Calculated properties

crystal; space group; system; method; remark; result; experiment
gaseous RuOF; -; 10 Pa in 100 Pa N₂; unimolecular rate theory on r²SCAN-D4//PBE0-D3(BJ); "the same calculation in ωB97M-V missed its lab check on main-group rates; the fastest channel needs a change of spin, so may be far slower; a ground state's spin is unsure; spin-orbit coupling is treated only roughly"; "common logarithm of the upper bound to the total one-step unimolecular thermal decomposition rate in s⁻¹ at 100 °C -51.2; common logarithm of the upper bound to the total one-step unimolecular thermal decomposition rate in s⁻¹ at 200 °C -38.4; common logarithm of the upper bound to the total one-step unimolecular thermal decomposition rate in s⁻¹ at 300 °C -30.0; common logarithm of the upper bound to the total one-step unimolecular thermal decomposition rate in s⁻¹ at 400 °C -24.2"; -
the reaction BHN(C(CH3)(NCH3))(CH3)* → Me-amd* + BH* on Ir(111); -; Me-amd: N,N'-dimethylacetamidinate; rev-vdW-DF2; this method missed its lab check; forward barrier Ea,fwd, referenced to the adsorbed reactant 0.55 eV; -
hydrogen-passivated Si(100)-2×1 surface with a single H on every dimer atom; -; "C atom (in CH3; bonded to 3 H, and to Si of the surface) of reacted CH2 (turned into CH3 (with H from the slab, on Si)), surface concentration Γ = 0.85 nm⁻²"; HSE06 ΔSCF on r²SCAN+rVV10 geometries; other products may be lower; C 1s core ionization energy (relative to the vacuum level of the surface with no adsorbate, calibrated using one experimental peak) 288.77 eV; -
adsorbed cyclo[CCHCHCHCHCH] on the Si-terminated Mo₃Si(110) surface; -; -; rev-vdW-DF2; -; "d(C_ads–Si_surf), shortest 1.88 Å; d(C_ads–Mo_surf), shortest 2.48 Å; r_max(C–C), adsorbate-internal bonds 1.44 Å"; -
I⁻ + RuI₂⁺ ion-pair channel of gas-phase RuI₃ under electron impact; -; -; B2GP-PLYP-D3(BJ)//ωB97X-D3(BJ); "not checked against measurements; a ground state's spin is unsure"; Eth (thermochemical, 0 K) 7.52 eV; -
Ru; P63/mmc; Zn on Ru's site at the coherent twin boundary on (10-12); RPBE on r²SCAN geometries; "not checked against measurements; the reference site may not be converged"; ΔE_seg (smaller-volume site in the fault plane, negative = segregation favored) -0.376 eV; -
interstitial Ca atom in amorphous SiOC with 9% C and no H; -; in the 0 charge state, mean over the most stable site of each cell; r²SCAN; the glass is a bond-switching model; "q_Bader(Ca) 1.62 e; net spin magnetization 0 Bohr magnetons"; -
HfO₄Zr; Pc, no. 7; Ta_Hf center, ordered phase of the alloy, minimum-energy defect configuration at each q; DD-r²SCAN; not checked against measurements; "acceptor ionization energy (0/-) 5.46 eV; dε(0/-1)/dP, referenced to the VBM 20 meV/GPa; ∂(E_CBM − ε(0/-1))/∂P -6 meV/GPa"; -
Si₂Ta(101̄2); P6₄22, no. 181; outer planes as cut: Si/Si2/Si/TaSi at depths of 0.0/0.5/0.9/1.3 Å; optB88-vdW//rev-vdW-DF2; not checked against measurements; WF 5.11 eV; Si2Ta (P6222): work function = 4.71 eV (298 K)
Mo-doped Ta(110) (one substitutional dopant, site 4.6 Å below the surface); -; -; BEEF-vdW on rescaled rev-vdW-DF2 geometries; the same calculation in rev-vdW-DF2 missed its lab check on pure metals; E_sub (Mo replacing Ta, solid Mo and Ta as references) -0.38 eV; -
low-density amorphous InGaZnO₄ (5.24 g/cm³); -; "O atom (bonded to 2 In and 1 Ga; to 2 In, 1 Ga and 1 Zn without the defect; 3.48 Å from the defect) at an O vacancy (charge 0; the missing O was bonded to 1 Ga and 2 Zn; nearest metals Zn at 1.4 Å, Zn at 1.6 Å, Ga at 1.6 Å, Zn at 3.5 Å and Ga at 3.6 Å)"; HSE06 on r²SCAN geometries; "such values missed their lab check; a learned potential made the glass"; electric quadrupole coupling constant C_Q of the O-17 nucleus 3.38 MHz; -
hydrogen-passivated Ge(100)-2×1 surface with one hydrogen atom on each dimer atom; -; etch step (*Ge)2(*GeH)GeH + HF(g) → (*Ge)2(*GeH)GeF + H2(g) (HF replacing H), supercell cross-section 1.28 nm²; HSE06-D3(BJ)//r²SCAN+rVV10; not checked against measurements; "adsorption energy ΔE_ads of the unreacted species (more negative = more strongly bound) -0.20 eV; E(separated products) − E(separated reactants) -0.21 eV; reaction energy from separated reactants to adsorbed products -0.29 eV; desorption energy of the gas-phase product 0.08 eV"; -
2×1-reconstructed clean Si(001) surface at +1.5% biaxial in-plane strain; -; neutral Sn atom on Si's site, periodic surface cell, 2.44 nm²; r²SCAN+rVV10; -; mean length of the Sn atom's bonds to the host (in the ninth atomic layer) 2.54 Å; -
the gas-phase protolysis SiHCl3 + HI → SiHCl2I + HCl; -; -; PBE0-D3(BJ)//ωB97X-D3(BJ); -; 298 K reaction enthalpy 15.3 kJ mol⁻¹; -
H-covered AlN(0001)-2×2 with N adatoms; -; reaction H* + H* → H2(g) (recombinative desorption) at an adatom and the nearest rest atom (N-H and Al-H), slab area 1.00 nm² per cell; r²SCAN+rVV10; its k-points omit Γ, so the gap may be too wide; E_LUMO − E_vac of the slab after reaction, with any gaseous byproduct removed -2.73 eV; -
a shorted capacitor of polar (Pca21) Hf0.5Zr0.5O2 (111) between Ru(0001) electrodes; -; 6 cation planes thick, ordered alloy, hcp Ru strained to fit the film, abrupt single-domain model, polarization counted from cubic fluorite, with 1/4 O added for each outermost cation at its top interface, polarized toward the top interface; r²SCAN+rVV10; not checked against measurements; ratio of the out-of-plane polarization in the middle of the film to that of the bulk 107 %; -
polar orthorhombic (Pca21) ZrO2 with La on 6.25% of the cation sites and compensating vacancies on 1.56% of the O sites, with the dopants filling adjacent cation planes in turn, normal to the polar phase's c axis; -; stress-free, Zr30La2O63 cell; HSE06; -; "average low-frequency dielectric constant at constant strain 26.6; ε11^S (static, a = long axis) 22.4; static relative permittivity εr along the b axis at constant strain 27.8; static relative permittivity εr along the polar c-axis at constant strain 29.8"; -
α-cristobalite SiO₂(101) with 4.9 Q3 silanols (single Si-OH) per nm²; -; "reaction O-WCl4* + AlMe3 → O-WMeCl3* + AlMe2Cl (ligand swap with a co-reactant; following O-H* + WCl5 → O-WCl4* + HCl; the grafted W is bonded to one O and one OH of the surface), periodic surface cell, 1.63 nm²"; HSE06-D3(BJ)//r²SCAN+rVV10; not checked against measurements; "E_ads of the unreacted molecule (negative = bound) -1.20 eV; energy of reaction between isolated reactants and isolated products -0.79 eV; reaction energy at the most stable site found, from separated reactants to separated products -0.71 eV; reaction energy from separated reactants to adsorbed products, before desorption -2.09 eV; desorption energy of the gaseous product 1.30 eV"; -
m-Hf₀.₅Zr₀.₅O₂ (1̄11) slab in vacuum (P21/c, 6 cation layers); -; Hf and Zr in alternate planes, bare, doped with 1 Ge for Hf per 44 Å² cell, dopants in the second cation layer; r²SCAN+rVV10; not checked against measurements; "solution energy E_sol of Ge from rutile-type GeO₂, with release of monoclinic HfO₂ 1.130 eV per Ge; dopant-induced shift in the vacuum-level step ΔE_vac (dopant side minus far side) -0.09 eV"; -
bare Cu(111) slab; -; C atom (bonded to 2 H, C and S) of intact adsorbed BuSH, surface concentration Γ = 1.14 nm⁻²; r²SCAN on r²SCAN+rVV10 geometries; -; "Bader atomic charge q(C) in the electronic ground state -0.09 e; final-state Bader charge of C, including the core-hole charge -1.07 e; core-hole-induced increase in the adsorbate's Bader electron count (overestimates CT) 0.58"; -
beta-Ga2O3; C2/m; Mg on Ga's site, on the Ga site with 6 O neighbours at a mean 2.00 Å, net spin 1 μB at charge 0 and 0 μB at charge -1; r²SCAN; "this level is far from its measurements; this method missed its lab check"; "acceptor ionization energy (0/-) 0.23 eV; (0/-) level's depth below the conduction band minimum 2.79 eV"; Ga2O3 (β, C2/m): defect level above the valence band = 1.05 eV (for Mg, acceptor, peak specific to Mg doping, approximate, PICTS)
BuSH adsorbed on TiN(111), with a full layer of O in the places of the next N, and H on one O in three; -; undissociated, 1.08 molecules/nm²; vdW-DF2; "not checked against measurements; an idealized termination"; energy of adsorption, negative when adsorption is favorable -0.74 eV; -
AlRe₂; I4/mmm, no. 139; substitutional N (N_Re) in the off-centre configuration; r²SCAN; -; "relaxation volume in a 216-site supercell 0.1 Å3; nearest defect atom–Al distance 1.92 Å; off-center displacement of the N defect atom 1.40 Å; Bader net charge of the nitrogen atom forming the defect -1.65 e"; -
formation of [TaCl₆]⁻ from [TaCl₅(H₂O)] and Cl⁻ in water with release of H₂O; -; -; DLPNO-CCSD(T)/CBS//B3LYP-D4 plus ωB97M-V/SMD solvation with no outer waters; "the same calculation in ωB97M-V/SMD missed its lab check; the method's mean absolute error on like measurements is 9.5 log units"; common logarithm of the equilibrium binding constant at 25 °C 12.3; -
transition state of the gas-phase ligand metathesis of SiH₂Cl₂ with AlH₃ yielding SiH₃Cl and AlH₂Cl; -; reaction path with 2S+1 = 1; ωB97X-D3(BJ); -; "Si-Cl distance (breaking bond) 2.40 Å; MBO(Si–Cl) for the breaking bond 0.58; Al-H distance (breaking bond) 1.70 Å; MBO(Al–H) for the breaking bond 0.40; r(Si–H) for the bond being formed 1.65 Å; Si–H Mayer bond order (forming bond) 0.52"; -
freestanding anatase (I41/amd) TiO₂ (110) slab with 12 cation layers; -; surface loading of 1 H₂O for every 25 Å² of each face; r²SCAN+rVV10; this method missed its lab check; "specific surface energy (mean of both faces, relative to the crystal and free H2O at 0 K) 0.49 J m-2; average adsorption energy E_ads per H₂O molecule, referenced to the clean slab (negative if favourable) -1.637 eV"; -
near-interface O interstitial in SiO₂/Si(110); -; 0.7 Å into the Si from interface 1, bonded to 2 Si at charge 0; HSE06; one site in one model; "net spin moment of the cell at charge 0 0.00 Bohr magnetons; nearest-neighbor distance of the O atom, to Si, charge state 0 1.606 Å; intrinsic atomic orbital charge, O atom, q = 0 -0.91 e"; -
monoclinic HfO₂; -; Ta_Hf center, charge -1, spin 1, about C1 symmetry, nucleus: Ta with 7 O at 2.10 to 2.26 Å, part of the defect and with the most spin; r²SCAN on HSE06 geometries; "transition-metal guests' couplings missed their lab check; the orbital term is left out, and may be large; the isotropic part lacks core polarization; in a test radical the isotropic part was over 25% off the all-electron value"; anisotropic hf constant b(¹⁸¹Ta) (defined by A∥ = a + 2b) 16.5 MHz; -
gaseous SiI3CH2CHCH2; -; 10 Pa in 100 Pa N₂; unimolecular rate theory on PBE0-D3(BJ); "the same calculation in ωB97M-V missed its lab check on main-group rates; faster routes may be missing"; "common logarithm of the upper bound to the total one-step unimolecular thermal decomposition rate in s⁻¹ at 100 °C -18.7; common logarithm of the upper bound to the total one-step unimolecular thermal decomposition rate in s⁻¹ at 200 °C -10.7; common logarithm of the upper bound to the total one-step unimolecular thermal decomposition rate in s⁻¹ at 300 °C -5.4; common logarithm of the upper bound to the total one-step unimolecular thermal decomposition rate in s⁻¹ at 400 °C -1.8; lower bound on the temperature at which the total one-step unimolecular decomposition rate reaches 0.01 s⁻¹ 395 °C"; -
cyclo[C(CH₂CH₃)(SiH₂)CHCHCHCH](ad) → C2H5C5H4(ad) + SiH₂(ad) reaction on the Ni termination of δ-Ni₂Si(100) (unit cell with b < a < c); -; -; optB88-vdW//rev-vdW-DF2; the same calculation in rev-vdW-DF2 missed its lab check; forward barrier Ea,fwd, referenced to the adsorbed reactant 1.10 eV; -
the aqueous equilibrium [Fe(H2O)6]³⁺ + CH3O3S⁻ ⇌ [Fe(CH3O3S)(H2O)5]²⁺ + H2O; -; ligand, in any protonation state: methanesulfonate; r²SCAN-D4/SMD//B3LYP-D4 with 12 explicit outer waters; "the same calculation in ωB97M-V/SMD missed its lab check; the method's mean absolute error on like measurements is 1.9 log units"; common logarithm of the equilibrium binding constant at 25 °C 2.4; -
gaseous WOCl3; -; 10 Pa in 100 Pa of N2; unimolecular rate theory on ωB97M(2)//PBE0-D3(BJ); "the same calculation in ωB97M-V missed its lab check on main-group rates; a ground state's spin is unsure"; "common logarithm of the upper bound to the total one-step unimolecular thermal decomposition rate in s⁻¹ at 100 °C -34.6; common logarithm of the upper bound to the total one-step unimolecular thermal decomposition rate in s⁻¹ at 200 °C -24.0; common logarithm of the upper bound to the total one-step unimolecular thermal decomposition rate in s⁻¹ at 300 °C -17.2; common logarithm of the upper bound to the total one-step unimolecular thermal decomposition rate in s⁻¹ at 400 °C -12.6"; -